An In atom (bonded to 7 O at 2.10 to 2.62 Å) in In-Ga-Zn oxide (amorphous, 3:2:1 metal atomic ratio) (defect-free, quenched sample 4) was studied in LAK on r2SCAN geometries (remark: such values missed their lab check, which had only other elements; a learned potential made the glass), where its ¹¹⁵In nuclear quadrupole coupling constant (C_Q) equals -317 MHz. Within RPBE//rev-vdW-DF2, Cl loss from adsorbed NiCl2 to give NiCl* and Cl* on the Ni/Si termination of NiSi(111) after preadsorption of 3.5 N(CH3)2/nm² (1.16 nm² cell) (remark: the layer rearranges into a higher form than its reference, and a lower one may exist; it may split as it lands) is found to have a forward activation barrier from the adsorbed reactant of 0.35 eV.